Calculated properties

| crystal | method | remark | activation entropy at 298 K and 1 bar (from separated reactants, singlet path) [J/(mol K)] | zero-point contribution to the activation enthalpy (from separated reactants, singlet path) [kJ/mol] |
|---|---|---|---|---|
| RuCl₄ + SiH(CH₃)₃ → RuHCl₃ + SiCl(CH₃)₃ (gas-phase ligand exchange) | ωB97X-D3(BJ) | a ground state's spin is unsure | -164.0 | 5.7 |